DFT results

Q: What does HSE06 (partly with r2SCAN force constants) + T-matrix and Boltzmann transport give for substitutional Nb in elemental silicon-I (defect charge -1, spin moment 2 μB, concentration 1·10²⁰ cm⁻³, neglecting scattering by free electrons and holes) (remark: the same calculation in r2SCAN missed its lab check on dopants that give free carriers; leaves out scattering by the defect's spin or reorientation; from a small supercell, whose images affect the defect strongly)?
A: The reduction of the lattice thermal conductivity at 300 K is 59 % and the added thermal resistivity at 300 K is 8.4 m K/kW.

Q: What does r2SCAN + T-matrix and Boltzmann transport give for substitutional Ce in cubic diamond (carbon) (+2 charge state, 1 × 10²⁰ defects per cm³, excluding phonon scattering by free carriers) (remark: this method missed its lab check on dopants that give free carriers)?
A: The reduction of the lattice thermal conductivity at 300 K is 84 % and the added thermal resistivity at 300 K is 2.3 m K/kW.

Task: estimate the r2SCAN + T-matrix and Boltzmann transport result for H on O's site in α-Al2O3 (R-3c) (charge +1, no free-carrier scattering, 1e20 defects/cm³, averaged over directions) (remark: this method missed its lab check on dopants that give free carriers; the defect's scattering is probably a little low).
Answer: reduction of the lattice thermal conductivity at 300 K 9.1 % and added thermal resistivity at 300 K 2.5 m K/kW

Task: estimate the HSE06 (partly with r2SCAN force constants) + T-matrix and Boltzmann transport result for a substitutional Sr impurity at the Mg site in magnesia (Fm-3m, #225) (electrically neutral, 1x10^20 defects/cc) (remark: the same calculation in r2SCAN missed its lab check).
Answer: reduction of the lattice thermal conductivity at 300 K 27 % and added thermal resistivity at 300 K 6.9 m K/kW